{"compound": "Hf2CBi", "space_group": "P6_3/mmc, #194", "method": "r²SCAN", "density of states at the Fermi level [per eV per atom]": 0.41}
{"compound": "Ba2AgIn3Sn4", "space_group": "P-4m2, #115", "method": "r²SCAN", "density of states at the Fermi level [per eV per atom]": 0.32}
{"compound": "Zr3Sn4Sb2", "space_group": "C2", "method": "r²SCAN", "density of states at the Fermi level [per eV per atom]": 0.33}
{"compound": "Ta2FeB2", "space_group": "Immm", "method": "r²SCAN", "density of states at the Fermi level [per eV per atom]": 0.33}
{"compound": "Hf3CP2", "space_group": "P-3m1, #164", "method": "r²SCAN", "density of states at the Fermi level [per eV per atom]": 0.30}
{"compound": "RbFePuS3", "space_group": "P2_1/m, #11", "method": "r2SCAN+rVV10", "density of states at the Fermi level [per eV per atom]": 0.12}
{"compound": "CaY2Cu9", "space_group": "R-3m, #166", "method": "r²SCAN", "density of states at the Fermi level [per eV per atom]": 0.57}
{"compound": "LaY2S3", "space_group": "P-3m1, #164", "method": "r²SCAN", "density of states at the Fermi level [per eV per atom]": 0.48}
{"compound": "FeIr2Cu", "space_group": "C2/m", "method": "r²SCAN", "density of states at the Fermi level [per eV per atom]": 0.69}
{"compound": "Sc2Pt9Zn", "space_group": "P4/mmm, #123", "method": "r²SCAN", "density of states at the Fermi level [per eV per atom]": 0.76}
{"compound": "Ti4PdBi", "space_group": "C2/m, #12", "method": "r²SCAN", "density of states at the Fermi level [per eV per atom]": 0.87}
{"compound": "CaLaCu4", "space_group": "Immm, #71", "method": "r²SCAN", "density of states at the Fermi level [per eV per atom]": 0.60}